DFT results

When the band of the C-C stretch of CH bonded to two C and Hf (mixed with the bend of CH bonded to two C and Hf; the 2nd highest in wavenumber of 3 such; 6 modes per cell) at the reacting site after the step O-H* + Hf(MeCp)2Me(OMe) → O-Hf(MeCp)2(OMe)* + CH4 on alpha-cristobalite SiO2 (101) surface carrying 4.9 × 10¹⁴ single silanols/cm² (simulation cell of 1.6 nm²) is calculated with rev-vdW-DF2 (remark: not checked against measurements; the product may have lower forms), the surface-normal component of the infrared intensity per cell is 3.1 km/mol.
We ran r2SCAN meta-GGA on an O atom (bonded to 2 In and 2 Zn; 2.80 Å from the defect) at an O vacancy holding two H (charge +2; as one H on metal and a hydroxyl; the missing O was bonded to 2 In, 1 Ga and 1 Zn; nearest metals Ga at 1.9 Å, Zn at 2.1 Å, In at 2.3 Å, In at 2.5 Å and Zn at 3.3 Å) in a-InGaZnO4 model prepared by cooling at 3 K/ps (remark: not checked against measurements; a learned potential made the glass; without the cell's charged background, about 0.2 eV higher per unit of positive charge; with the core hole its sign may differ) and found that its initial-state contribution to the O 1s binding energy shift from the average over O atoms in the defect-free film is 0.72 eV and its O 1s binding energy shift in the initial-state approximation, relative to the same atom without the defect is 0.39 eV.